First-principles data

| Crystal | Space group | Functional | Result |
|---|---|---|---|
| copper sulfate | C2/c | DFT-r2SCAN | distance to the next valence band of its spin 0.30 eV |
| YO(NO3) | Aem2 | DFT-HSE06 | calculated band gap 4.65 eV |
| Y8Se (yttrium selenide) | P-62m | DFT-r2SCAN | states at the Fermi level per eV per atom of its element (Y 4d) 0.76; states at the Fermi level per eV per atom of its element (Se 4p) 0.048 |
| intermetallic La4RuIn12 | Im-3m | DFT-r2SCAN | energy of formation -0.57 eV per atom |
| CaY2ZrAs4 (calcium yttrium zirconium arsenide) | P2/m | DFT-r2SCAN | shear modulus 54.9 GPa; Young's modulus 134 GPa; Poisson ratio 0.22; density 5.33 g/cm³; hydrostatic bulk modulus 81.1 GPa; universal anisotropy index 0.56 |
| intermetallic ScMnCu4 | F-43m | DFT-r2SCAN | plasma frequency 5.03 eV; rms Fermi velocity 5.03 ×10⁵ m/s; resistivity times mean free path 10.2 ×10⁻¹⁶ Ω m²; spin polarisation of current -23 % |
| intermetallic BaPt3Al5 | Cmcm | DFT-r2SCAN | electrons per atom (filled shells, Ba 5p) 6.0; band centre from the Fermi level (filled shells, Ba 5p) -13.34 eV; electrons per atom (filled shells, Pt 5d) 9.1; band centre from the Fermi level (filled shells, Pt 5d) -4.02 eV; electrons per atom (filled shells, Al 3p) 2.2; band centre from the Fermi level (filled shells, Al 3p) -3.80 eV |
| intermetallic VAuGa | P4/nmm | DFT-r2SCAN | interband ε2 (0.5 eV) 38; interband ε2 (0.75 eV) 23; interband ε2 (1 eV) 18; interband ε2 (1.25 eV) 21; interband ε2 (1.5 eV) 30; interband ε2 (2 eV) 25 |
| Ti3Ni2Zn | P4/mmm | DFT-r2SCAN | log moment slope with log volume 1.20; hydrostatic bulk modulus 142 GPa |
| intermetallic YCuAuIn | F-43m | DFT-r2SCAN | mean Bader charge (Y) 1.69 e; mean Bader charge (Cu) -0.51 e; mean Bader charge (Au) -1.31 e; mean Bader charge (In) 0.14 e |
| Sc10Ge3Te3 | P-62m | DFT-r2SCAN | net spin moment (with spin-orbit coupling) 2.84 μB per formula unit |
| Cd1 Se1 Te1 Zn1 | P3m1 | r²SCAN+rVV10 shifted to the HSE06 gap | refractive index at 589 nm (across c) 2.72; refractive index at 589 nm (along c) 2.92 |
| Cl3 H1 Ra1 | P21/c | r²SCAN+rVV10 | electrons per atom (filled shells, H 1s) 0.5; band centre from the valence band top (filled shells, H 1s) -5.15 eV; electrons per atom (filled shells, Cl 3p) 5.7; band centre from the valence band top (filled shells, Cl 3p) -1.11 eV |
| Cs2InP (cesium indium phosphide) | Amm2 | r²SCAN+rVV10 | band centre from the valence band top (filled shells, P 3p) -1.62 eV |
| LaIrO3 (lanthanum iridium oxide) | Pnma | r²SCAN shifted to the HSE06 gap | refractive index at long wavelengths 2.64; electronic permittivity 6.95; refractive index at 589 nm 2.88; birefringence at long wavelengths 0.084; birefringence at 589 nm 0.126; onset of direct absorption at 1 per μm 2.62 eV |
| Y2Sc4Te9 | P-3c1 | DFT-HSE06 | calculated band gap 1.30 eV |